Calculated properties

[r2SCAN0] beryllium carbonate (No. 152): net magnetic moment = 0.0 μB per atom
[DFT-PBE] Cu4Sc5O10 (C2/m): net magnetic moment = 0.1 μB per atom
[DFT-r2SCAN] NaSn (No. 148): net magnetic moment = 0.0 μB per atom
[DFT-r2SCAN] LiClO4 (I-4): net magnetic moment = 0.0 μB per atom